Calculated properties

ordered Mg0.5Cd0.5Zn2Rh4Si (I4/mmm, tetragonal), shear strain of +1.5% between the [001] and [100] directions
functional: HSE06
density of electronic states g(E) within roughly 0.4 eV on either side of the Fermi level: 0.249 states/eV per atom
strain-induced change in total energy: 0.995 meV atom⁻¹
σ_shear: 1.540 GPa

C2H6N10S2 (P-1, triclinic), (001) biaxial strain, ε∥ = +1%, ε⊥ = 0
functional: HSE06+BSE
lowest direct exciton binding energy: 1.368 eV
lowest bright exciton energy: 2.156 eV

Al3 Pu1 (Pm-3m, cubic)
functional: PBEsol+SOC
density of electronic states g(E) within roughly 0.4 eV on either side of the Fermi level: 1.084 states/eV per atom
largest single-site spin moment (m_max): 4.688 Bohr magnetons
largest magnitude of the atomic orbital moment μL: 1.929 Bohr magnetons

Co5 Cu2 Ru1 (Immm, orthorhombic)
functional: LDA (VWN)
density of electronic states g(E) within roughly 0.2 eV on either side of the Fermi level: 1.398 states/eV per atom
spin polarisation near the Fermi level: -43.94 %
largest single-site spin moment (m_max): 1.477 Bohr magnetons

ZnMoN2 (P63/mmc)
functional: HISS
calculated energy gap: 1.29 eV

Al6 S1 Se5 (P3m1, trigonal), external pressure of 2 GPa
functional: HSE06+D3
calculated minimum vertical band gap: 3.149 eV
direction-averaged hole mass mh (harmonic mean): 0.427 m0

Nb4Ta3Mo2 (P-3m1), at 6 GPa
functional: r2SCAN+SOC
cell volume per atom: 16.9 Å³ per atom

Al3 Cu2 Ni1 (P4/mmm, tetragonal)
functional: PET-OMat-S (machine-learned potential)
elastic tensor component C44: 87.22 GPa
VRH Poisson's ratio: 0.358
longitudinal wave velocity of the polycrystalline aggregate: 5.698 km/s
S-wave velocity of the polycrystalline material: 2.682 km/s
Debye temperature (elastic): 384.5 K

Ga2 Se1 Y2 (R-3m, rhombohedral), (0001) in-plane biaxial strain of -3%
functional: r2SCAN
out-of-plane strain normal to (0001): 2.329 %

IrCu4Al2 (R-3m)
functional: SevenNet-0 (machine-learned potential)
elastic tensor component C44: 32.10 GPa
VRH Poisson's ratio: 0.362
longitudinal wave velocity of the polycrystalline aggregate: 4.006 km/s
S-wave velocity of the polycrystalline material: 1.865 km/s
Debye temperature (elastic): 263.6 K

Cd3SbBr3 (Pm-3m)
functional: sX-LDA
calculated energy gap: 0.00 eV

PdF2 (palladium difluoride) (Fm-3m, cubic)
functional: vdW-DF2
calculated energy gap: 0.00 eV

Al2 Ni5 Pd1 (I4/mmm, tetragonal)
functional: EAM (force field)
Hill-averaged shear modulus GH: 33.84 GPa
Young's modulus (Voigt–Reuss–Hill average): 89.81 GPa
elastic tensor component C11: 138.4 GPa
elastic tensor component C12: 40.75 GPa
elastic tensor component C13: 77.09 GPa
elastic tensor component C33: 113.1 GPa

GaAlAs2 (P3m1)
functional: HSE06
calculated energy gap: 1.62 eV

TiCoNi2 (P4/mmm)
functional: LAK
remark: doubtful
magnetic moment per atom: 0.22 μB per atom

HfOI2 (R3m)
functional: r2SCAN+D3(BJ)
median optical transition energy E_med: 5.389 eV

ordered Mg0.4Cd0.4Zn0.2Se (R3m, rhombohedral)
functional: r2SCANh
calculated minimum vertical band gap: 1.581 eV

ordered KSn2Se0.5S3.5 (P1, triclinic)
functional: EV93
electron band mass: 0.85 m0

O6 Ti1 W2 (P-6m2, hexagonal)
functional: r2SCAN+rVV10
ΔHf: -2.29 eV per atom

Se2 Sn1 Sr1 (P4/mmm, tetragonal)
functional: PBEsol
bulk modulus B: 51 GPa

Nb3 Ru5 Ti2 (P4/mmm, tetragonal), external pressure of 10 GPa
functional: PBEsol
cell volume per atom: 14.4 Å³ per atom

Ca1 Sb2 Sc1 (I4/mmm, tetragonal), (001) in-plane biaxial strain of +3.6%
functional: HSE06
cell volume per atom: 30.0 Å³ per atom

Nb2 Re7 (P-3m1, trigonal)
functional: PBEsol
cell volume per atom: 15.2 Å³ per atom

ordered PbS0.25Se0.25Te0.5 (P4mm, tetragonal)
functional: HSE06
cell volume per atom: 31.5 Å³ per atom

As2 In3 Sb1 (Immm, orthorhombic)
functional: r2SCAN
cell volume per atom: 24.7 Å³ per atom

Al2 Co5 In1 (Cmmm, orthorhombic)
functional: PET-OMat-S (machine-learned potential)
bulk modulus B: 158 GPa

Y2MnNi4As3 (P-4m2)
functional: LDA
magnetic moment per atom: 0.33 μB per atom

Co3 Pd2 (P-3m1, trigonal)
functional: EAM (force field)
remark: without LO-TO splitting
highest-frequency Γ mode without LO–TO splitting: 312 1/cm

Cs1 La1 O1 Te1 (R3m, rhombohedral)
functional: PBEsol
cell volume per atom: 29.1 Å³ per atom

P1 Sn1 Zr2 (P63/mmc, hexagonal)
functional: PBEsol
cell volume per atom: 20.6 Å³ per atom

Ag1 Al8 Ir2 Ni2 Rh3 (Amm2, orthorhombic)
functional: MACE-MPA-0 (machine-learned potential)
remark: without LO-TO splitting
highest-frequency Γ mode without LO–TO splitting: 363 1/cm

CoNi3Se4 (P-43m), -0.5% biaxial strain in the (110) plane
functional: HSE06
remark: doubtful
largest single-site spin moment (m_max): 2.184 Bohr magnetons